Calculations on cubic Li1 Na2 Sb1 (No. 216) with PBE yield a formation energy of -0.47 eV/atom.
With r²SCAN+rVV10, we obtain for hexagonal ordered In$_{0.5}$Ga$_{0.5}$Se$_{0.5}$S$_{0.5}$ (No. 187) a formation energy of -0.68 eV/atom.
With r²SCAN, we obtain for tetragonal Cd2 Mg6 Sr1 (No. 123) a formation energy of -0.13 eV/atom.
With r²SCAN, we obtain for monoclinic Cl2 Cs2 H1 I3 (No. 12) a formation energy of -1.17 eV/atom.
With HSE06, we obtain for sulvanite-type copper tantalum sulfide (No. 215) a formation energy of -0.76 eV/atom.
With r²SCAN, we obtain for cubic Ag1 Li2 Pb1 (No. 225) a formation energy of -0.26 eV/atom.
With r²SCAN+rVV10, we obtain for monoclinic Na$_{2}$TeO$_{3}$ (sodium tellurite) (No. 14) a formation energy of -1.67 eV/atom. In the lab, it shows a formation enthalpy of -1003 kJ/mol.
Calculations on trigonal ordered Na$_{0.5}$Li$_{0.5}$ZnP (No. 164) with r²SCAN+rVV10 yield a formation energy of -0.54 eV/atom.
Calculations on tetragonal Ce1 O6 Th2 (No. 139) with r²SCAN yield a formation energy of -4.03 eV/atom.
With r²SCAN, we obtain for monoclinic Cs2 Ge1 Se2 Te1 (No. 12) a formation energy of -0.98 eV/atom.
With r²SCAN, we obtain for trigonal C2 Lu3 Sn2 Y1 (No. 156) a formation energy of -0.70 eV/atom.
Calculations on 2H-LiNbS$_{2}$ with r²SCAN+rVV10 yield a formation energy of -1.52 eV/atom.
With r²SCAN+rVV10, we obtain for tetragonal In2 Pd1 (No. 140) a formation energy of -0.44 eV/atom.
Calculations on tetragonal Bi1 Pd5 Rb1 S2 (No. 123) with r²SCAN+rVV10 yield a formation energy of -0.51 eV/atom.
Calculations on rhombohedral H2 Na1 Pt1 (No. 166) with r²SCAN yield a formation energy of -0.18 eV/atom.
Calculations on Ir3AgZn2Al2 (P4/mmm) (no spin) with r²SCAN yield a formation energy of -0.61 eV/atom.